Calculated properties

- InHfSc$_{3}$ (#11): DFT-r2SCAN volume 23.0 Å³/atom
- Mn$_{3}$PbI$_{8}$ (#166): r2SCAN+U+rVV10 volume 36.4 Å³/atom
- Ru$_{2}$Hf$_{3}$Mg (#123): DFT-r2SCAN volume 18.1 Å³/atom
- LaY (Pmmn): DFT-r2SCAN volume 35.4 Å³/atom